First-principles data

Compound	Symmetry	System	Method	Remark	Result
Zn2CdBe2Se5	R3m, No. 160	-	PBEsol	-	minimum optical phonon frequency ω_min at the Γ point (imaginary modes negative) 33.58 1/cm; one-third of the trace of the high-frequency dielectric tensor 6.965; n∞ (orientational average) 2.639
Sn7In	I-42m, No. 121	-	AM05	-	near-Fermi-level density of states (DOS, window half-width ≈ 0.2 eV) 0.449 states/eV per atom
KClF2	R-3m, No. 166	-	r2SCAN	-	CBM effective mass 1.35 m_e
AlMg2GeP	P2_1/m, No. 11	-	PBEsol	without LO-TO splitting	highest optical phonon frequency at Γ 406 1/cm
IrCa2Si	Amm2, No. 38	-	PBEsol	without LO-TO splitting	highest optical phonon frequency at Γ 418 1/cm
PbBaTe2	R-3m, No. 166	at the lattice parameters of SrPbTe2	HISS	-	calculated electronic band gap 2.41 eV
Sc5SbAs4	Immm	-	vdW-DF3-opt1	-	ΔHf -1.34 eV atom⁻¹
GaVF6	R-3, No. 148	-	LDA+U	-	largest atomic spin magnetic moment 1.845 μ_B